Calculated properties

At the DFT (PBEsol) level, SrCu3O4 (space group Cmmm) (remark: doubtful) shows a shear modulus (Hill average) of 39.84 GPa, a Young's modulus (Hill average) of 104.7 GPa, a Poisson's ratio (Hill average) of 0.314, a longitudinal speed of sound in a polycrystal of 5.216 km/s, a transverse speed of sound in a polycrystal of 2.715 km/s and an elastic Debye temperature of 383.3 K.

According to EAM (force field), Cu3Ni3Pt2 (space group Fmmm, #69) has a shear modulus (Hill average) of 62.36 GPa, a Young's modulus (Hill average) of 168.6 GPa, a highest zone-centre vibration of the computed cell of 288.3 cm⁻¹, an energy of mixing from PtNi3 and PtCu3 in the Pm-3m structure of 5.099 meV/atom, a Poisson's ratio (Hill average) of 0.352 and a longitudinal speed of sound in a polycrystal of 4.492 km/s.